In2Al5AsSb4P2 (space group Cm, monoclinic)
functional: DFT-LDA
remark: doubtful: it includes the strain energy of another functional's geometry
mixing enthalpy with respect to P1 In2Al5AsSb6 and P1 In2Al5AsP6: 35.69 meV atom⁻¹

In2Al5AsSb3P3 (space group Cm, monoclinic)
functional: PBE+D3(BJ)
remark: doubtful: it includes the strain energy of another functional's geometry
mixing enthalpy with respect to P1 In2Al5AsSb6 and P1 In2Al5AsP6: 31.61 meV atom⁻¹